Calculated properties

Crystal	Symmetry	Case	Functional	Calculated largest energy gap near the Fermi level [eV]	Calculated HOMO-LUMO energy gap ΔE_HL [eV]	Cell spin magnetic moment [μB]	Maximum local spin moment [μB]
Na2CaGeCl6	R3	substitutional selenium impurity at the chlorine site (site 1 of 2), sublattice concentration 1/24	HSE06	3.011	1.207	1	0.260